Simulation summary

crystal, space group, functional, result
trigonal SnFe8Nb3, No. 156, r²SCAN, average Nb Bader charge 0.88 e; average Fe Bader charge -0.32 e; average Sn Bader charge -0.11 e
tetragonal AgCe2LiO2Te2, No. 115, r²SCAN, main component Vzz of the EFG tensor at Te -12.3 ×10²¹ V/m²; ηQ(Te) 0.43
monoclinic Bi3LaS6, No. 11, HSE06, computed band gap 2.01 eV
tetragonal YGeSe, No. 139, r²SCAN, nearest-neighbour Ge–Ge distance 2.73 Å; shortest Y–Se distance 2.86 Å
A15 Fe, -, r²SCAN, DOS at the Fermi level 0.85 per eV per atom
Ba2PdPt3Sb4, P-4m2, r²SCAN, formation energy from the elements -0.90 eV atom⁻¹
MnPdTiSe4, Cm, r²SCAN, "occupation n_3d per Mn atom 5.4; manganese 3d band centre (filled states only, Fermi level at zero) -3.41 eV; occupation n_4d per Pd atom 9.0; palladium 4d band centre (filled states only, Fermi level at zero) -3.32 eV; occupation n_3d per Ti atom 2.7; titanium 3d band centre (filled states only, Fermi level at zero) -2.97 eV"
V7Au, Pm-3, r²SCAN, imaginary part of the interband dielectric function at 0.5 eV 73; imaginary part of the interband dielectric function at 0.75 eV 67; imaginary part of the interband dielectric function at 1 eV 65; imaginary part of the interband dielectric function at 1.25 eV 47; imaginary part of the interband dielectric function at 1.5 eV 48; imaginary part of the interband dielectric function at 2 eV 26